Computed values

Mn substituting for Al at the IrAl(110)/Ta-terminated WC-type TaN(0001) coincidence interface, solute coverage 1 atom per 1.14 nm², 9:16 coincidence cell, 5.9° rotation, TaN strained -0.4% and -4.2% by DFT-r2SCAN (remark: not checked against measurements; an idealized interface, with no sites tried inside the TaN; the host has moments that may be an artifact; the conductor would break within itself first) => ΔE$_{seg}$ (substitutional site in bulk IrAl → TaN fracture surface, < 0 if bound) 2.96 eV